DFT results

| Crystal | Space group | Case | Theory | Remark | Result |
|---|---|---|---|---|---|
| Ta2V3Co | R-3m | neutral Co-on-V antisite, 24-atom cell, from the pure elements | r²SCAN | - | defect formation energy 0.02 eV |
| Cd4Hg2Se5Te | P3m1 | - | r²SCAN0 | - | calculated widest gap near the Fermi level 1.243 eV; calculated gap between filled and empty levels 1.243 eV |
| La2Ni2Ga | P4/mbm | Au substituting for Ni, 1 in 12 | vdW-DF-C09 | - | density of states within about 0.4 eV of the Fermi level 0.731 states/eV per atom |
| Ba-Ga compound BaGa | I4/mmm | (100) face, 14.6 Å film | LDA | - | work function 2.62 eV |
| scandium oxyfluoride | P41212 | substitutional Se impurity at the O site, 1 in 16 | LDA | doubtful: it includes the strain energy of another functional's geometry | substitution energy 5.49 eV |
| Ti-Pd-Ni-Al compound TiPdNiAl | F-43m | neutral Ni-site vacancy, 32-atom cell, from the pure elements | LDA | doubtful: it includes the strain energy of another functional's geometry | defect formation energy 1.37 eV |
| scandium tin selenide (Sc6SnSe5) | C2/m | substitutional Ta impurity at the Sc site (site 1 of 2), 1 in 24 | r²SCAN | - | density of states within about 0.4 eV of the Fermi level 0.513 states/eV per atom |
| 1T-palladium diselenide | P-3m1 | (11-20) face, 9.4 Å film | r²SCAN | - | density of states within about 0.2 eV of the Fermi level 0.224 states/eV per atom |
| hafnium vanadium oxide (HfVO4) | Pmc21 | - | r²SCAN | - | volume 17.8 Å³/atom |
| Mo-Pt-Pd compound MoPt3Pd3 | P63/m | (0001) face, 4.5 Å film | r²SCAN+rVV10 | - | work function 5.33 eV |
| barium magnesium hydride (BaMgH4) | Cmcm | (110) face, 11.8 Å film | HISS | - | calculated band gap 3.40 eV |
| Ta4Nb4AsP7 | Cm | - | MS-PBEl | - | density of states within about 0.4 eV of the Fermi level 0.195 states/eV per atom |
| LaTa2Ir2 | I4/mmm | Ni substituting for Ir, 5.56% Ni | r²SCAN | - | lattice constant a 4.455 Å; lattice constant c 10.66 Å; mean distance from the doped site to its 5 nearest neighbours 2.571 Å; change in volume per atom -0.481 % |
| cadmium mercury telluride (CdHg4Te5) | Imm2 | - | r²SCAN-L | doubtful: it includes the strain energy of another functional's geometry | energy of formation -0.20 eV/atom |
| yttrium zirconium tantalum nitride (Y3Zr3TaN8) | R-3m | neutral Y-on-Zr antisite, 30-atom cell | r²SCAN+rVV10 | - | density of states within about 0.4 eV of the Fermi level 0.134 states/eV per atom |
| Hf-Cu-In compound HfCu8In3 | Cm | - | PBEsol | - | density of states within about 0.4 eV of the Fermi level 0.278 states/eV per atom |
| Mg3Zn4S5Se2 | R3m | Sb substituting for Se (next to 4 Mg), 1 in 6 | r²SCAN | - | calculated widest gap near the Fermi level 0.862 eV; calculated gap between filled and empty levels 0.000 eV |
| Cr-Ru compound CrRu3 | P-6m2 | (11-20) face, 4.0 Å film | HSE06 | doubtful | density of states within about 0.2 eV of the Fermi level 0.756 states/eV per atom |
| Y2PtZn5 | P21/m | neutral Pt-on-Zn antisite (9-fold site), 32-atom cell, from the pure elements | PET-MAD-S 1.6 (machine-learned potential) | - | defect formation energy -1.05 eV |
| BaMnWO6 | P312 | neutral Ba interstitial, 27-atom cell, from the pure elements | PBEsol | - | defect formation energy -1.31 eV |
| Cr-Pd compound CrPd4 | - | (001) film, about 8 Å thick, with V for the outermost Cr | HSE06 | - | calculated band gap 0.00 eV |
| K4CdBi2 | R-3m | (11-20) surface, 6.1 Å film | r²SCAN+SOC | doubtful: it includes the strain energy of another functional's geometry | surface energy 0.22 J/m2 |
| silver metaborate | I-42d | (110) face, 11.5 Å film | LDA | - | ionization energy 6.05 eV |
| TiAl5 | Cmmm | neutral Ti vacancy, 36-atom cell | LDA | - | density of states within about 0.4 eV of the Fermi level 0.510 states/eV per atom |